Calculated properties

At the DFT-PBEsol level, halite-structure MgO with 2 Ge and 2 vacancies on the Mg sublattice per 16 formula units (most stable ordering found, relaxed to zero stress, space group P4mm, pc axes ordered a ≤ b ≤ c, single domain at 0 K, clamped lattice) (remark: not checked against measurements; functionals disagree on whether it's polar; seems to include a switch that may be irreversible; r2SCAN+rVV10 misses the rise in permittivity seen in real (Be,Mg)O films) shows a permittivity between fields of ±1 MV/cm (along a) of 86.3, a polarization induced by 1 MV/cm (along a, in the stiffer sense) of 1.66 μC/cm², an energy density stored at 1 MV/cm (along a, in the stiffer sense) of 0.79 J/cm³, a polarization induced by 1 MV/cm (along a, in the softer sense) of 13.46 μC/cm² and an energy density stored at 1 MV/cm (along a, in the softer sense) of 0.77 J/cm³. At the DFT-PBEsol level, rock-salt-structured SrO with Sr-site Ba substitution (1 in 16 f.u.) (stress-free, space group Im-3m, pseudocubic axes a ≤ b ≤ c, single domain at 0 K and fixed strain) (remark: not checked against measurements) shows a permittivity between fields of ±1 MV/cm (along c) of 21.6, a polarization induced by 1 MV/cm (along c) of 1.83 μC/cm² and an energy density stored at 1 MV/cm (along c) of 0.92 J/cm³.